Computed values

## (001) face of germanium (2×1 structure, rest of the surface covered with H), band of the symmetric Ge-H stretch of GeH3 bonded to Ge (one mode per cell) at the reacting site before the step GeH3* → GeH* + H2(g) (at the two atoms of one dimer (Ge-GeH3 and Ge-H)), cell covering 2.6 square nanometres
r2SCAN+rVV10 results
remark: not checked against measurements; this method's intensities are noisy on Si and Ge, and weak ones by twofold or more
infrared intensity (per cell, field normal to the surface): 42 km/mol

## clean Si(001)-2×1, band of the symmetric Si-H stretch of SiH3 bonded to Sn (one mode per cell) at the reacting site after the step SiH4(g) → SiH3* + H* (at the two atoms of one dimer (bare Si and bare Sn)), 2.4 nm² cell
DFT-PBEsol results
remark: not checked against measurements; the product may have lower forms; rough, from few k-points
infrared intensity (per cell, summed over both in-plane directions): 70 km/mol

## In2O3(111) (bixbyite, hydroxylated, 3.4 bridging OH/nm²), band of the Mo-Cl stretch of Cl bonded to Mo (mixed with the skeletal bend at Mo bonded to Cl and three O; one mode per cell) at the reacting site after the step O-H* + MoO2Cl2 → O-MoO2Cl* + HCl, cell covering 1.8 square nanometres
rev-vdW-DF2 results
remark: not checked against measurements; the product may have lower forms
infrared intensity (per cell, field normal to the surface): 59 km/mol

## OH-terminated α-cristobalite SiO2(101) with 4.9 single Si-OH groups per nm², band of the Mo-O stretch of O bonded to Mo and Si (mixed with the Si-O stretch of O bonded to Mo and Si; one mode per cell) at the reacting site after the step O-MoCl4* + H2O → O-MoCl3(OH)* + HCl (earlier: MoCl5 binds at O-H and loses Cl as HCl), cell covering 1.6 square nanometres
DFT-PBEsol results
remark: not checked against measurements; the product may have lower forms
infrared intensity (per cell, field normal to the surface): 340 km/mol

## hydroxylated β-Ga2O3(010) (5.8 terminal OH/nm², 5.8 bridging OH/nm²), band of the O-H stretch of hydrogen-bonded OH bonded to two Ga (the 4th highest in wavenumber of 4 such; 2 modes per cell), cell covering 1.4 square nanometres
r2SCAN+rVV10 results
remark: not checked against measurements; noisy force constants
infrared intensity (per cell, field normal to the surface): 200 km/mol

## hydroxylated (-111) surface of monoclinic ZrO2 with 4.5 bridging OH groups per nm², band of the O-H stretch of OH bonded to two Zr (the lower in wavenumber of 2 such; one mode per cell) at the reacting site after the step O-H* + HfCl4 → O-HfCl3* + HCl, cell covering 1.3 square nanometres
r2SCAN+rVV10 results
remark: not checked against measurements; the product may have lower forms
infrared intensity (per cell, field normal to the surface): 22 km/mol

## AlN(10-10), with one NH2 on each top Al and one H on each top N, band of the bend of NH bonded to three Al (the higher in wavenumber of 2 such; one mode per cell) at the reacting site before the step N-H* + MoO2Cl2 → N-MoO2Cl* + HCl, 0.9 nm² cell
DFT-PBEsol results
remark: not checked against measurements; rough, from few k-points
infrared intensity (per cell, summed over both in-plane directions): 130 km/mol

## hydroxylated monoclinic HfO2(-111), with 2.3 terminal OH and 2.3 bridging OH per nm², band of the O-H stretch of hydrogen-bonded OH bonded to two Hf (the 2nd highest in wavenumber of 3 such; one mode per cell) at the reacting site after the step (O)2HfCl2* + H2O → (O)2HfCl(OH)* + HCl (earlier: HfCl4 binds at O-H and loses Cl as HCl, then the grafted group loses Cl as HCl to another O-H), 1.3 nm² cell
rev-vdW-DF2 results
remark: not checked against measurements; the product may have lower forms
infrared intensity (per cell, field normal to the surface): 26 km/mol

## hydroxylated α-Al2O3(0001), with 15.3 bridging OH per nm², band of the bend of OH bonded to two Al and Hf (the 2nd highest in wavenumber of 3 such; one mode per cell) at the reacting site after the step O-H* + Hf(MeCp)2Me(OMe) → O-Hf(MeCp)2(OMe)* + CH4, 1.4 nm² cell
r2SCAN+rVV10 results
remark: not checked against measurements; the product may have lower forms
infrared intensity (per cell, field normal to the surface): 34 km/mol

## bare Co(0001), band of the umbrella of CH3 bonded to C (one mode per cell) at the reacting site after the step EtSH → SEt* + H* (EtSH dissociates at a bond to H), 0.8 nm² cell
rev-vdW-DF2 results
remark: not checked against measurements; the product may have lower forms
infrared intensity (per cell, field normal to the surface): 0.2 km/mol

## β-Si3N4(0001) with 6.0 NH2/nm² and 6.0 NH/nm², band of the N-H stretch of hydrogen-bonded NH2 bonded to Mo and Si (one mode per cell) at the reacting site after the step Mo(CO)6 → Mo(CO)5* + CO, cell covering 1.5 square nanometres
r2SCAN+rVV10 results
remark: not checked against measurements; the product may have lower forms
infrared intensity (per cell, field normal to the surface): 36 km/mol

## clean Si0.25Ge0.75(001)-2×1, band of the bend of SiH bonded to two Ge and Si (2 modes per cell) at the reacting site after the step Si2H6(g) → Si2H5* + H* (at the two atoms of one dimer (bare Si and bare Si)), cell covering 2.5 square nanometres
DFT-PBEsol results
remark: not checked against measurements; the product may have lower forms; rough, from few k-points
infrared intensity (per cell, summed over both in-plane directions): 780 km/mol

## ZB ZnS(110) at a coverage of 1 H2S per top-layer Zn (2/3 as H2S*, 1/3 as SH* + H*), band of the S-H stretch of SH2 bonded to Zn (the 5th highest in wavenumber of 6 such; one mode per cell), cell covering 1.2 square nanometres
DFT-PBEsol results
remark: not checked against measurements; rough, from few k-points
infrared intensity (per cell, summed over both in-plane directions): 1800 km/mol

## hydroxylated MgO(111), with 13.1 bridging OH per nm², band of the O-H stretch of OH bonded to three Mg (6 modes per cell) at the reacting site before the step O-H* + HfCl4 → O-HfCl3* + HCl, cell covering 0.9 square nanometres
r2SCAN+rVV10 results
remark: not checked against measurements
infrared intensity (per cell, field normal to the surface): 14 km/mol